First-principles data

We ran rVV10 on a sheet of triclinic Te₂As₂S (P-1) (1L nanosheet) and found that its conduction band minimum below the vacuum level is 5.1 eV. We ran r2SCAN meta-GGA on Se substituting for I (3-fold site) in Rb2NbBr2I4 (C2/m) (1 in 16) and found that its N(E) within ~0.4 eV of EF is 0.635 states/eV per atom.